{"compound": "tetragonal GaIn₂PAs₂", "space_group": "No. 119", "system": "(100) surface plane, slab thickness = 8.4 Å", "method": "PET-OMat-S (machine-learned potential)", "surface energy [J/m2]": 0.5}
{"compound": "lithium metal (Li)", "system": "film with its surfaces parallel to the (110) planes, t ≈ 10 Å, outermost Li atoms replaced with Pb", "method": "DFT-r2SCAN", "work function [eV]": 4.1}
{"compound": "vacancy-ordered double perovskite Cs2GeCl6", "space_group": "Fm-3m", "system": "Sn substituting for Ge, 1 in 4", "method": "PBEsol0", "remark": "doubtful", "calculated widest gap near the Fermi level [eV]": 4.328}
{"compound": "orthorhombic Ga₂NP", "space_group": "No. 31", "system": "(100) surface plane, slab thickness = 3.5 Å", "method": "DFT-PBEsol", "electron affinity [eV]": 3.0}
{"compound": "trigonal AuCuSn₂", "space_group": "No. 156", "method": "SCAN", "density of states within about 0.4 eV of the Fermi level [states/eV per atom]": 0.307}
{"compound": "trigonal PdNi", "space_group": "No. 164", "method": "MEAM (force field)", "remark": "without LO-TO splitting", "highest zone-center phonon frequency [cm-1]": 258}
{"compound": "hexagonal dinickel phosphide (Ni₂P)", "space_group": "No. 189", "experimental value": "formation enthalpy -44 kcal/mol, or -0.636 eV/atom (298 K)", "method": "DFT (LDA)", "remark": "doubtful: it includes the strain energy of another functional's geometry", "formation energy [eV/atom]": -0.5}
{"compound": "Ge2Sc2SeTe4", "space_group": "Cm", "system": "(010) surface, 8.6 Å film", "method": "DFT-HSE06", "ionization energy [eV]": 5.2}